Calculated properties

amorphous InGaZnO4, H atom (of a hydroxyl; nearest O at 0.973 and 2.18 Å; its O has Ga at 2.15 Å (which has 3 O), In at 2.30 Å (5 O), In at 2.40 Å (6 O)) at interstitial H (charge -1; as a hydroxyl; nearest metals In at 2.5 Å, Ga at 2.6 Å, Ga at 2.7 Å, In at 2.8 Å and Ga at 2.9 Å) by r2SCAN (remark: such values missed their lab check, which had only other elements; a learned potential made the glass; metals trap two of the electrons, and in HSE06 such forms are almost never as stable as charge +1) => ²H C_Q 0.278 MHz, EFG tensor asymmetry 0.04